DFT results

MgCu<sub>2</sub>SiSSe<sub>3</sub>(0 1 0) slab [Cm, No. 8], 11.9 Å film
functional: PBEsol+D3
remark: doubtful: it includes the strain energy of another functional's geometry
surface energy per unit area: 0.9 J/m2